Computed values

With DFT-HSE06, we obtain for Sc₈V₇O₂₈(NO₄) (space group I4̄2m, no. 121) a formation energy of -2.79 eV per atom.

With r2SCAN+U, we obtain for Mg₃Mo₇O₂₄(001) (space group P2₁, no. 4) (on: anion) an adsorption energy of H on an anion of -2.34 eV.